Calculated properties

DFT-r2SCAN gives rhombohedral Al3Co3Ga (R-3m, rhombohedral) a volume of 12.8 Å³/atom.